First-principles data

Task: estimate the PBEsol result for NaScRu₂O₆ in I4̄2m.
Answer: volume 11 Å³ per atom